Computed values

Within rev-vdW-DF2, Mo(C₆H₆)(CO)₂(ads) on Mo(110) is found to have a shortest Mo-Mo bond length at the adsorbate/surface interface of 2.57 Å, a shortest C-Mo distance (adsorbate C, surface Mo) of 2.09 Å, a shortest O-Mo distance (adsorbate O, surface Mo) of 2.13 Å, a largest Mo-C bond length inside the adsorbate of 2.37 Å, a longest carbon-carbon bond length in the adsorbate of 1.43 Å and a d(C–O) in the adsorbate of 1.37 Å.

MoO₂(NH)Cl₂ on β-Mo₂N(001) with both Mo and N atoms in the terminating layer was studied in rev-vdW-DF2, where its shortest Mo-Mo bond length at the adsorbate/surface interface equals 2.86 Å, its shortest Cl-Mo distance (adsorbate Cl, surface Mo) equals 2.44 Å, its shortest N-Mo distance (adsorbate N, surface Mo) equals 1.97 Å, its shortest O-Mo distance (adsorbate O, surface Mo) equals 1.92 Å, its largest Mo-Cl bond length inside the adsorbate equals 2.67 Å and its d(Mo–N) in the adsorbate equals 1.92 Å.